According to rev-vdW-DF2//r²SCAN+rVV10, the reaction HfCp2Me2 → C12H15Hf* + H* (by C-H scission; HfCp2Me2 = bis(cyclopentadienyl)dimethylhafnium) on bare W(110) (1.13 nm² cell) (remark: r2SCAN+rVV10 missed its lab check on barriers; a higher saddle may lie on the way; a lower path may exist) has a saddle-point energy relative to the isolated reactants of -1.23 eV.

At the ωB97M-V//r²SCAN+rVV10 level, the reaction O-H* + MoO2Cl2 → O-MoO2Cl* + HCl at a full inhibitor layer of butylphosphonic acid (bound by BuPO3H2 + OH* → PC4H10O3* + H2O; 0.7 per nm²) on methylated amorphous SiO2 (a model of SiOCH), with 2.8 Si-CH3 and 1.4 OH per nm² (1.45 nm² cell) (remark: not checked against measurements; an unconfirmed saddle; one patch of a glass that a learned potential made; the slab may have a lower form) shows a saddle-point energy relative to the isolated reactants of 0.74 eV and an E_TS − E_IS, with the adsorbed state as initial state (IS) of 1.66 eV.

According to rev-vdW-DF2//r²SCAN+rVV10, the reaction Mo(CO)6 → Mo(CO)5* + CO at a full inhibitor layer of benzenethiol (bound by PhSH + OH* → C6H5S* + H2O; 2.7 per nm²) on amorphous Al2O3 with 7.2 OH per nm² (1.11 nm² cell) (remark: not checked against measurements; an unconfirmed saddle; one patch of a glass that a learned potential made; the slab has a lower form) has a saddle-point energy relative to the isolated reactants of 1.94 eV and an E_TS − E_IS, with the adsorbed state as initial state (IS) of 2.69 eV.

According to rev-vdW-DF2//r²SCAN+rVV10, the reaction [CO2]H* + RuO4 → [CO2]ORuO2(OH)* at a full inhibitor layer of HCOOH (bound by HCOOH → CHO2* + ½ H2; 7.6 per nm²) on bare Ru(0001) (1.57 nm² cell) (remark: not checked against measurements) has a saddle-point energy relative to the isolated reactants of -0.02 eV, an E_TS − E_IS, with the adsorbed state as initial state (IS) of 1.07 eV and an E(adsorbed products) − E(separated reactants) of -1.78 eV.

At the rev-vdW-DF2//r²SCAN+rVV10 level, the reaction Ru(EtCp)2 → C14H17Ru* + H* (by C-H scission; Ru(EtCp)2 = bis(ethylcyclopentadienyl)ruthenium) at a full inhibitor layer of pyridine (bound by pyridine → C5H4N* + ½ H2; 4.7 per nm²), less one molecule per cell, on clean Cu(111) surface (supercell area of 1.48 nm²) (remark: not checked against measurements; an unconfirmed saddle) shows a saddle-point energy relative to the isolated reactants of 1.45 eV, an E_TS − E_IS, with the adsorbed state as initial state (IS) of 2.25 eV and a transition-state energy difference between the inhibited and uninhibited surfaces (inhibited − uninhibited, each at its best site) of 1.11 eV.

According to r²SCAN+rVV10, the reaction Ru(dmpd)2 → C14H21Ru* + H* (by C-H scission; Ru(dmpd)2 = bis(2,4-dimethylpentadienyl)ruthenium) on clean Mo(110) surface (supercell area of 1.12 nm²) (remark: this method missed its lab check on barriers) has a saddle-point energy relative to the isolated reactants of -4.48 eV.

According to HSE06-D3(BJ)//r²SCAN+rVV10, the reaction N-H* + MoCl5 → N-MoCl4* + HCl at a full inhibitor layer of acetylacetone (enol) (bound by Hacac + NH2* → C5H7O2* + NH3; 3.4 per nm²), less one molecule per cell, on a-Si₃N₄ with 4.3 NH₂/nm² and 4.3 NH/nm² (supercell area of 1.16 nm²) (remark: not checked against measurements; from a constrained structure, not a true saddle; its edge-sharing tetrahedra may be unusually reactive; one patch of a glass that a learned potential made; the slab has a lower form; the true top may be higher) has a saddle-point energy relative to the isolated reactants of 0.12 eV, an E_TS − E_IS, with the adsorbed state as initial state (IS) of 1.53 eV and a transition-state energy difference between the inhibited and uninhibited surfaces (inhibited − uninhibited, each at its best site) of 1.39 eV.

According to rev-vdW-DF2 on r²SCAN+rVV10 geometries, the reaction P=O + H2O → P(OH)-OH of one molecule with one P=O bond in borophosphosilicate glass with three B and two P to 14 Si (modelled as Si28B6P4O75) (at one 1.45 Å bond picked for a low transition state, with the attacked P bonded to 4 O, and the double bond's O to 1 P) (remark: barely checked against measurements; the glass is a bond-switching model; other bonds change too; probably about 0.2 eV too low, to judge by coupled cluster on molecules; the highest of 2 saddles; a higher saddle may lie on the way) has a transition state energy E_TS (referenced to the free gas and pristine glass) of 0.60 eV.

According to r²SCAN+rVV10, the reaction O-H* + Ru(tmm)(CO)3 → O-Ru(CO)3(tmm·H)* (Ru(tmm)(CO)3 = tricarbonyl(trimethylenemethane)ruthenium) at a full inhibitor layer of 3-hexyne (bound by hexyne + H* → C6H11*; 2.7 per nm²), less one molecule per cell, on OH-terminated amorphous TiO₂ (4.1 OH nm⁻²) (supercell area of 1.46 nm²) (remark: not checked against measurements; one patch of a glass that a learned potential made) has a saddle-point energy relative to the isolated reactants of 0.49 eV, an E_TS − E_IS, with the adsorbed state as initial state (IS) of 1.20 eV, a transition-state energy difference between the inhibited and uninhibited surfaces (inhibited − uninhibited, each at its best site) of 0.20 eV and an E(adsorbed products) − E(separated reactants) of -0.75 eV.

According to r²SCAN+rVV10, the reaction O-H* + MoOCl4 → O-MoOCl3* + HCl on amorphous Ta2O5 with 4.7 OH per nm² (1.27 nm² cell) (remark: this method missed its lab check on barriers; a lower path may exist; a proton moves first, over the path's highest saddle; one patch of a glass that a learned potential made; other bonds change too; the slab has a lower form) has a transition-state energy (relative to the separated reactants, after a proton's move) of -1.42 eV.

According to rev-vdW-DF2//r²SCAN+rVV10, the reaction [C4H9S]* + Mo(PhEt)2 → [C4H9S]Mo(PhEt)* + PhEt (Mo(PhEt)2 = bis(ethylbenzene)molybdenum) at a full inhibitor layer of butanethiol (bound by BuSH → C4H9S* + ½ H2; 5.6 per nm²) on clean (100) surface of TiN (supercell area of 1.78 nm²) (remark: not checked against measurements; a structure isn't fully relaxed; from a constrained structure, not a true saddle; its electronic state is in doubt; the reference layer relaxed to a lower form) has a saddle-point energy relative to the isolated reactants of 5.97 eV.

At the HSE06-D3(BJ)//r²SCAN+rVV10 level, the etch step (*Si)3SiBr + Br(g) → (*Si)2SiBr2 + *Si• (Br• breaking the Si-Si back bond) on H-terminated Si(111) with one H per top-layer Si atom (cell area 1.15 nm²) (remark: this method missed its lab check on barriers; a barrierless path may exist; its electronic state is in doubt; semilocal DFT tends to lower or remove radicals' barriers; the etchant has already bound at the start; the saddle may be that of another motion; without the halogen atom's spin-orbit coupling) shows a ΔE_TS (relative to the separated reactants) of -0.24 eV.

At the r²SCAN+rVV10 level, the reaction HfCl4 → HfCl3* + Cl* at a full inhibitor layer of methanesulfonic acid (bound by MeSO3H + OH* → CH3SO3* + H2O; 4.2 per nm²), less one molecule per cell, on OH-terminated amorphous HfO₂ (6.7 OH nm⁻²) (supercell area of 1.19 nm²) (remark: not checked against measurements; one patch of a glass that a learned potential made; the reference layer relaxed to a lower form) shows a saddle-point energy relative to the isolated reactants of -0.42 eV, an E_TS − E_IS, with the adsorbed state as initial state (IS) of 0.83 eV and a transition-state energy difference between the inhibited and uninhibited surfaces (inhibited − uninhibited, each at its best site) of 1.85 eV.